Computed values

A neutral Sc vacancy in ScTi2VO6 (R3) (40-atom cell) was studied in DFT-r2SCAN, where its average DOS within approximately ±0.4 eV of the Fermi level equals 0.400 states/eV per atom, its spin polarization ratio near the Fermi energy equals 37.03 %, its net spin magnetic moment per cell equals 12.98 μ_B and its maximum local spin moment equals 2.116 μ_B.
Within DFT-r2SCAN, a neutral zinc vacancy (VZn) (site 3 of 4) in monoclinic Zn11Sr3 (C2/m) (periodic cell with 28 atoms) is found to have an average DOS within approximately ±0.4 eV of the Fermi level of 0.424 states/eV per atom.
Within MS1, a platinum dopant on an iridium site (Pt_Ir) in A15 IrV3 (12.5% Pt doping) is found to have an average DOS within approximately ±0.4 eV of the Fermi level of 0.731 states/eV per atom.
A neutral Al interstitial in HfCrAlC (P-6m2) (32-atom cell) was studied in r2SCAN+rVV10, where its average DOS within approximately ±0.4 eV of the Fermi level equals 0.328 states/eV per atom, its spin polarization ratio near the Fermi energy equals 13.76 % and its maximum local spin moment equals 2.276 μ_B.